Calculated properties

An Ir-for-Al substitution in NiAs-type aluminium phosphide (1 out of 24) was studied in PBEsol, where its density of states within about 0.4 eV of the Fermi level equals 0.176 states/eV per atom.
Within rVV10, BaGeSiZn2 (space group I4mm, No. 107) is found to have a density of states within about 0.4 eV of the Fermi level of 0.207 states/eV per atom.
Al2Ga6N7P (space group P3m1, No. 156) was studied in PBEsol, where its density of states within about 0.4 eV of the Fermi level equals 0.058 states/eV per atom.
A Mg-for-Al substitution in A15 AlMo3 (space group Pm-3n, No. 223) (1 out of 8) was studied in r2SCAN+SOC, where its density of states within about 0.4 eV of the Fermi level equals 0.411 states/eV per atom.
Within rMS-RPBEl, neutral Ag on the Pt site (next to 2 Ag, 2 Hf and 8 Pt) in AgHfPt6 (space group P4/mmm, No. 123) (periodic cell with 32 atoms) is found to have a density of states within about 0.4 eV of the Fermi level of 0.733 states/eV per atom.
Neutral Ga on the Sc site in GaNScY2 (space group P4/mmm, No. 123) (periodic cell with 30 atoms) was studied in r2SCAN, where its density of states within about 0.4 eV of the Fermi level equals 0.429 states/eV per atom.
Within PBEsol, HfIn5Lu2 (space group Cmmm, No. 65) is found to have a density of states within about 0.4 eV of the Fermi level of 0.625 states/eV per atom, a shear modulus (Hill average) of 38.71 GPa, a Young's modulus (Hill average) of 98.95 GPa, a highest zone-centre vibration of the computed cell of 154.0 cm⁻¹, an energy of mixing from Lu3In5 and Hf3In5 in the Cmmm structure of 14.33 meV/atom and a Poisson's ratio (Hill average) of 0.278.
InNi9Sn2 (space group P4/mmm, No. 123) was studied in PBEsol, where its density of states within about 0.4 eV of the Fermi level equals 1.038 states/eV per atom, its spin polarisation near the Fermi level equals -7.73 % and its largest spin moment on one atom equals 0.105 μB.
Pt substituting for Pd (6-fold site) in La6Pd13Zn4 (space group Im-3m) (1 in 26) was studied in r2SCAN, where its density of states within about 0.4 eV of the Fermi level equals 0.383 states/eV per atom.
Within r2SCAN, W substituting for Zr (14-fold site) in Zr6IrTe2 (space group P31m) (1 in 18) is found to have a density of states within about 0.4 eV of the Fermi level of 0.614 states/eV per atom.
Within HSE06, a Ni-for-Pt substitution (next to 6 Cu, 2 In and 4 Pt) in Cu2InPt3 (space group C2/m, No. 12) (1 out of 18) is found to have a density of states within about 0.4 eV of the Fermi level of 0.272 states/eV per atom.
Within HSE06, neutral W on the Mo site in MoTaW6 (space group P4/mmm, No. 123) (periodic cell with 32 atoms) is found to have a density of states within about 0.4 eV of the Fermi level of 0.301 states/eV per atom.
Within HISS, AuPd5 (space group C2/m, No. 12) is found to have a density of states within about 0.4 eV of the Fermi level of 1.057 states/eV per atom.
Bi3O7Si (space group P63, No. 173) was studied in r2SCAN, where its density of states within about 0.4 eV of the Fermi level equals 0.385 states/eV per atom.
Mg3Si2 (space group P4/mbm, No. 127) was studied in r2SCAN+SOC, where its density of states within about 0.4 eV of the Fermi level equals 0.265 states/eV per atom.
Within HISS, AlCuV2 (space group P4/mmm, No. 123) is found to have a density of states within about 0.4 eV of the Fermi level of 0.596 states/eV per atom.